Relaxed structures from a DFT study of one impact of a neutral 5 eV F atom on bare TiN(100); incident along the normal, on a line that passes 1.08 Å from N at the top and 1.12 Å from Ti 0.2 Å below the top

They can include metastable forms, forms that only their symmetry keeps from distorting, and reference structures, such as a clean host or a free molecule. Many lattices were held, and may come from another functional. Learned potentials proposed many of the starting structures, and made any amorphous part.

A slab after an impact (1 F, 100 N and 100 Ti atoms), relaxed in r2SCAN with the first 40 atoms held:
201
Lattice="12.673 4.2243 0 -4.2243 12.673 0 0 0 22.5" pbc="T T F"
N 0 0 2
Ti 0 2.112 2
N 2.112 2.112 2
Ti 4.224 2.112 2
N 6.337 2.112 2
N 0 4.224 2
Ti 2.112 4.224 2
N 4.224 4.224 2
Ti 6.337 4.224 2
N 8.449 4.224 2
Ti 10.561 4.224 2
N -2.112 6.337 2
Ti 0 6.336 2
N 2.112 6.337 2
Ti 4.224 6.336 2
N 6.337 6.337 2
Ti 8.449 6.336 2
N 10.561 6.337 2
Ti -2.112 8.449 2
N 0 8.449 2
Ti 2.112 8.449 2
N 4.224 8.449 2
Ti 6.337 8.449 2
N 8.449 8.449 2
Ti 10.561 8.449 2
N -2.112 10.561 2
Ti 0 10.561 2
N 2.112 10.561 2
Ti 4.224 10.561 2
N 6.336 10.561 2
Ti 8.449 10.561 2
Ti -2.112 12.673 2
N 0 12.673 2
Ti 2.112 12.673 2
N 4.224 12.673 2
Ti 6.336 12.673 2
N 8.449 12.673 2
Ti 4.224 14.785 2
N 6.336 14.785 2
Ti 8.449 14.785 2
N 0 2.113 4.03
N 4.224 2.112 4.029
N 2.112 4.224 4.029
N 6.336 4.224 4.03
N 10.561 4.225 4.029
N -0.001 6.336 4.031
N 4.224 6.336 4.033
N 8.449 6.337 4.031
N -2.112 8.449 4.028
N 2.112 8.449 4.03
N 6.337 8.449 4.029
N 10.561 8.449 4.016
N 0 10.561 4.028
N 4.225 10.561 4.029
N 8.449 10.56 4.03
N -2.112 12.673 4.03
N 2.112 12.673 4.03
N 6.336 12.673 4.03
N 4.224 14.786 4.029
N 8.449 14.785 4.032
Ti 0 0.001 4.07
Ti 2.112 2.111 4.069
Ti 6.335 2.112 4.072
Ti 0 4.223 4.077
Ti 4.224 4.227 4.072
Ti 8.448 4.223 4.072
Ti -2.112 6.336 4.078
Ti 2.112 6.337 4.071
Ti 6.336 6.336 4.071
Ti 10.561 6.338 4.076
Ti 0.001 8.45 4.071
Ti 4.224 8.445 4.071
Ti 8.449 8.45 4.079
Ti -2.114 10.562 4.07
Ti 2.112 10.561 4.072
Ti 6.336 10.561 4.072
Ti 0.001 12.672 4.072
Ti 4.223 12.675 4.072
Ti 8.448 12.673 4.072
Ti 6.339 14.785 4.071
N -0.001 0.001 6.168
Ti 0 2.113 6.191
N 2.111 2.113 6.167
Ti 4.221 2.115 6.185
N 6.336 2.113 6.166
N -0.005 4.225 6.17
Ti 2.11 4.224 6.19
N 4.224 4.224 6.166
Ti 6.336 4.225 6.19
N 8.449 4.225 6.166
Ti 10.561 4.227 6.189
Ti 0 6.336 6.189
N 2.111 6.336 6.167
Ti 4.224 6.337 6.181
N 6.337 6.337 6.167
Ti 8.448 6.337 6.191
N 10.561 6.341 6.17
N -0.001 8.448 6.166
Ti 2.114 8.448 6.189
N 4.224 8.449 6.166
Ti 6.334 8.448 6.189
N 8.453 8.449 6.17
Ti 10.561 8.447 6.154
Ti -2.112 8.451 6.189
N -2.112 10.562 6.166
Ti -0.003 10.56 6.187
N 2.112 10.561 6.167
Ti 4.226 10.558 6.185
N 6.336 10.561 6.166
Ti 8.448 10.562 6.189
N 10.56 10.557 6.17
Ti -2.113 12.672 6.19
N -0.001 12.673 6.166
Ti 2.111 12.673 6.187
N 4.224 12.674 6.166
Ti 6.337 12.676 6.19
N 8.449 12.673 6.166
Ti 4.227 14.787 6.184
N 6.336 14.786 6.166
Ti 8.448 14.785 6.181
N -0.003 2.116 8.291
Ti 2.112 2.115 8.273
N 4.224 2.112 8.283
Ti 6.337 2.115 8.271
Ti -0.033 4.225 8.277
N 2.105 4.225 8.286
Ti 4.227 4.22 8.272
N 6.339 4.227 8.285
Ti 8.45 4.225 8.273
N 10.561 4.232 8.286
Ti 12.669 4.228 8.271
N -0.003 6.335 8.288
Ti 2.109 6.334 8.273
N 4.224 6.336 8.283
Ti 6.339 6.338 8.272
N 8.451 6.339 8.289
Ti 10.56 6.37 8.278
N -2.114 8.443 8.283
Ti -0.002 8.448 8.272
N 2.109 8.446 8.286
N 6.342 8.448 8.285
N 10.56 8.449 8.327
Ti 4.221 8.452 8.273
Ti 8.479 8.45 8.274
Ti 10.56 10.531 8.273
Ti -2.109 10.564 8.272
N 0 10.562 8.283
Ti 2.109 10.558 8.272
N 4.223 10.562 8.283
Ti 6.335 10.561 8.272
N 8.449 10.56 8.287
N -2.116 12.677 8.286
Ti -0.003 12.676 8.272
N 2.111 12.673 8.284
Ti 4.226 12.672 8.272
N 6.337 12.671 8.285
Ti 8.448 12.672 8.27
N 4.223 14.785 8.283
Ti 6.332 14.784 8.273
N 8.448 14.786 8.282
Ti -0.007 2.124 10.279
Ti 4.223 2.114 10.273
Ti 2.123 4.228 10.269
Ti 6.338 4.224 10.272
Ti 10.564 4.213 10.27
Ti -0.008 6.335 10.276
Ti 4.227 6.335 10.27
Ti 8.457 6.341 10.277
Ti 2.113 8.445 10.273
Ti 6.323 8.448 10.268
Ti -2.118 8.462 10.265
Ti -0.002 10.558 10.271
Ti 4.222 10.56 10.272
Ti 8.449 10.555 10.275
Ti -2.116 12.675 10.273
Ti 2.109 12.673 10.271
Ti 6.336 12.673 10.272
Ti 4.226 14.785 10.272
Ti 8.45 14.787 10.268
N -0.001 0 10.446
N 2.111 2.115 10.448
N 6.336 2.111 10.45
N 0.005 4.226 10.426
N 8.449 4.225 10.447
N -2.114 6.35 10.417
N 2.111 6.335 10.445
N 6.336 6.338 10.444
N 10.559 6.33 10.426
N -0.002 8.449 10.446
N 8.435 8.452 10.416
N 2.11 10.563 10.45
N 6.335 10.561 10.447
N 4.222 12.673 10.449
N 8.449 12.675 10.443
N 4.224 4.225 10.452
N 4.224 8.448 10.453
N -2.114 10.56 10.452
N 0 12.675 10.45
N 6.336 14.786 10.452
Ti 10.555 8.456 10.613
F 10.511 8.5 12.439
